{"formula": "GeSi5C6", "sg": "Cm", "case": "point defect Al_Si (site 4 of 5), 6.67% Al doping", "xc": "r2SCAN+D3(BJ)", "density of states within about 0.4 eV of the Fermi energy [states/eV per atom]": 0.060}
{"formula": "barium gold gallium silicide BaAu2GaSi", "sg": "Cmme", "case": "point defect Ni_Au (4-fold site), 1 in every 12 substituted", "xc": "PBEsol", "density of states within about 0.4 eV of the Fermi energy [states/eV per atom]": 0.516}
{"formula": "ordered Sn0.125Ge0.875", "sg": "Pm", "xc": "LDA+SOC", "density of states within about 0.4 eV of the Fermi energy [states/eV per atom]": 0.078}
{"formula": "Sc2Ir3Rh3B4", "sg": "P2/m", "case": "Fe substituting for Ir (site 1 of 2), 1 in 6", "xc": "LDA", "density of states within about 0.4 eV of the Fermi energy [states/eV per atom]": 0.443}
{"formula": "TiHf2NbC4", "sg": "R3m", "case": "neutral Ti-on-Nb antisite, 32-atom cell", "xc": "PBEsol", "density of states within about 0.4 eV of the Fermi energy [states/eV per atom]": 0.221}
{"formula": "yttrium rhodium boride YRh3B2", "sg": "P6/mmm", "xc": "HSE06", "density of states within about 0.4 eV of the Fermi energy [states/eV per atom]": 0.307}
{"formula": "magnesium tin selenide MgSn4Se5", "sg": "C2/m", "case": "point defect I_Se (site 2 of 3), 1 in every 15 substituted", "xc": "PBEsol", "density of states within about 0.4 eV of the Fermi energy [states/eV per atom]": 0.161}
{"formula": "NbCo2Al3", "sg": "P4/mmm", "case": "neutral Al vacancy (4-fold site), 24-atom cell", "xc": "r2SCAN", "density of states within about 0.4 eV of the Fermi energy [states/eV per atom]": 0.422}
{"formula": "Ti-Ta-W-Co compound TiTaW2Co12", "sg": "Amm2", "xc": "HSE06", "density of states within about 0.4 eV of the Fermi energy [states/eV per atom]": 0.446}
{"formula": "chromium carbide Cr3C2", "sg": "R-3c", "case": "vanadium replacing Cr, 1 in every 24 substituted", "xc": "mBEEF", "density of states within about 0.4 eV of the Fermi energy [states/eV per atom]": 1.001}
{"formula": "Ni-In compound Ni2In3", "sg": "P-3m1", "case": "point defect Y_In (6-fold site), 16.7% Y doping", "xc": "HSE06", "density of states within about 0.4 eV of the Fermi energy [states/eV per atom]": 0.301}
{"formula": "CaScZn4", "sg": "F-43m", "case": "Ag substituting for Zn, 1 in 16", "xc": "HSE12s", "density of states within about 0.4 eV of the Fermi energy [states/eV per atom]": 0.449}